DFT results

When rhombohedral bismuth scandate in #148 is calculated with r2SCAN, the calculated density is 7.29 g cm⁻³ and the E_coh is 5.44 eV atom⁻¹.
When monoclinic Pd(BF4)F3 in #13 is calculated with r2SCAN, the calculated density is 3.29 g cm⁻³, the E_compound − E_competing phases is 99 meV atom⁻¹ and the E_coh is 3.82 eV atom⁻¹.